First-principles data

crystal	method	minimum interfacial distance [Å]	dipole-induced potential shift at the interface [eV]
FeAl6(100)/rhombohedral MoS2(0001) interface, coincidence cell 2	r2SCAN+rVV10	2.50	-0.733
CaAg(111)/Al4C3(0001) interface	r2SCAN+rVV10	2.51	0.194